When NdPdP in P63/mmc is calculated with r2SCAN meta-GGA, the bulk modulus B0 is 117 GPa.
We ran r2SCAN meta-GGA on Ca2IrZn6 in P-3m1 and found that its bulk modulus B0 is 76 GPa.
We ran r2SCAN meta-GGA on Ba2AlSn3 in Cm and found that its bulk modulus B0 is 37 GPa.
When Sr2LaWO6 in C2/m is calculated with r2SCAN+U, the bulk modulus B0 is 132 GPa.
When Ba2SnTe2S2 in P21/m is calculated with r2SCAN+rVV10, the bulk modulus B0 is 30 GPa.
We ran r2SCAN meta-GGA on Au5Si in P1 and found that its bulk modulus B0 is 104 GPa.
When TaPd6Ga in P4/mmm is calculated with r2SCAN meta-GGA, the bulk modulus B0 is 196 GPa.
When BaYCuCoO5 in P4mm is calculated with r2SCAN+U, the bulk modulus B0 is 126 GPa.